| formula | case | theory | remark | cumulative average reaction energy up to this coverage, starting from zero [eV] | avg. reaction energy, initial coverage 0.9 nm⁻², final coverage as stated [eV] |
|---|---|---|---|---|---|
| pristine monoclinic WO<sub>3</sub>(001) slab after adding 1.8 HCl per nm² as adsorbate | reaction HCl(g) → HCl(surface, split or whole), 1.08 nm² surface cell | rev-vdW-DF2//r²SCAN+rVV10 | not checked against measurements | -0.75 | -0.95 |